Computed values

SnCaN2 in Pna21, No. 33, (100)-oriented surface by DFT (r2SCAN) -> IP 3.9 eV
D023 HfAl3 in I4/mmm by rev-vdW-DF2 -> net magnetization 0.0 Bohr magnetons per atom
SrCa4O5 in C2/m by the study of doping limits (r2SCAN, against HSE06's band edges) -> lowest Fermi level attainable by p-type doping, referenced to the VBM 0.07 eV, n-type pinning energy below the CBM 0.02 eV
In2SbTe in P4/mmm, No. 123 by a learned potential, harmonic, on a structure that the potential relaxed and DFT didn't -> lowest Γ-point optical phonon frequency from a machine-learned potential (negative if imaginary) 31 1/cm, maximum phonon frequency at Γ from a machine-learned interatomic potential (no NAC) 142 1/cm, lowest phonon frequency at cell-doubling wavevectors from a machine-learning potential (negative if imaginary) 29 1/cm, largest imaginary phonon frequency from a machine-learning potential (given as negative, 0 if none) 0 1/cm, phonon ω_max (MLIP) 142 1/cm, average phonon frequency from a machine-learning interatomic potential 88 1/cm
Al3AgY2 in Cm, No. 8 by DFT (PBEsol) -> formation enthalpy -0.5 eV per atom
LaGaTeO6 in P312, (2-1-12) surface by DFT (r2SCAN) -> surface energy σ 1.1 J/m2
AgLaSe2 in P21/c, No. 14 by MPB, on r2SCAN with the gap of HSE06 -> minimum waveguide pitch (two guides, λ = 1310 nm) 1091 nm
PdInSn2 in P4/mmm by r2SCAN+rVV10 -> shear modulus μ 8 GPa, modulus of elasticity in tension 23 GPa
strontium zinc silicate (Sr2ZnSi2O7) in P-421m, No. 113 by r2SCAN0 -> electronic part of the relative permittivity (εel) 2.67, frequency of the softest optical mode at the Brillouin-zone center 76 1/cm, top of the phonon spectrum at Γ with the LO–TO correction applied 1106 1/cm
ZrSnSe4 in Imm2, (010) surface by r2SCAN+rVV10 -> surface energy σ 0.3 J/m2
Ti2Sc2N3 in C2/m, No. 12 by DFT (r2SCAN) -> formation enthalpy -1.8 eV per atom
ZnCu2GeTe3S in Cm, No. 8 by hybrid DFT (HSE06) -> theoretical bandgap 0.6 eV
AlCa3Sb3 in Pnma, No. 62 by r2SCAN+rVV10 -> density 4.15 g/cm3, E_compound − E_competing phases -13 meV per atom, atomization energy per atom 3.70 eV per atom; vs observed: density 4.14 g/cm³ (theoretical density from unit cell)
Au4Sr2Na in R-3m, No. 166 by DFT (r2SCAN) -> mean atomic volume 25 A^3/atom
InSbF6 in R-3, No. 148 by r2SCAN+rVV10 -> maximum acousto-optic figure of merit M2 for longitudinal waves 39.79 10⁻¹⁵ s³/kg, largest Brillouin scattering figure of merit n⁷p²/ρv 437.2 10⁻⁹ m² s/kg, pressure coefficient of the mean refractive index 31.77 10⁻³ per GPa, stress-optical constant C_max 19.1 per TPa
Nb3AsTe3 in P63/m, No. 176 by DFT (r2SCAN) -> formation enthalpy -0.6 eV per atom